Crystal & Case & Method & Remark & Result \\
\hline
amorphous mixed oxide of indium, gallium and zinc in the atomic proportions 2:1:3 & mean spectrum of 8 random O atoms, defect-free, quenched sample 3, 1 eV broadening, energy scale calibrated to ZnO's measured peak & r2SCAN with a full core hole & not checked against measurements; a learned potential made the glass & O K-edge XANES peak height (absolute cross section, peak 1 of 2) 1.00 Mb; σ$_{abs}$ at O K-edge peak 2 of 2 0.80 Mb \\
Ge-doped ZnO (P63mc, 6.25% of Zn sites substituted, 2.6×10²¹ cm⁻³) & periodic array of neutral dopants, at the undoped r2SCAN lattice, site symmetry m, no spin-orbit coupling & HSE06 on r2SCAN geometries & not checked against measurements & VBM shift upon doping, with host-core alignment -0.072 eV; valence-band-edge spectral weight after doping 67 %; Ge-projected weight of the valence-band edge 0.5 % \\